DFT results

[r2SCAN] CuAu-type InGaP2: density = 4.475 g/cm³, mean distance to the nearest neighbour = 2.425 Å, lattice constant a = 4.001 Å, lattice constant c = 5.713 Å, mean distance from the P site to its 4 nearest neighbours = 2.460 Å
[PBE] NbCu in P6_3/mmc, No. 194: density = 7.807 g/cm³, mean distance to the nearest neighbour = 2.485 Å, lattice constant a = 4.037 Å, lattice constant c = 4.716 Å, mean distance from the Nb site to its 6 nearest neighbours = 2.612 Å
[PBEsol] layered hexagonal ScN, initial structure: wurtzite: density = 3.709 g/cm³, mean distance to the nearest neighbour = 2.134 Å, lattice constant a = 3.697 Å, lattice constant c = 4.461 Å, shortest distance from Sc to another atom = 2.134 Å [measured: ScN (cubic, Fm-3m): density = 4.21 g/cm³ (theoretical (fully dense) density)]
[PBEsol] rhombohedral Ba2BiTaO6, +0.8% equibiaxial strain in (10-10) (remark: doubtful: the cells may differ in a second way, such as a distortion that only some of them made, so their differences needn't come from the stated change): density = 8.040 g/cm³, mean distance to the nearest neighbour = 2.171 Å, strain normal to the (10-10) plane = -1.359 %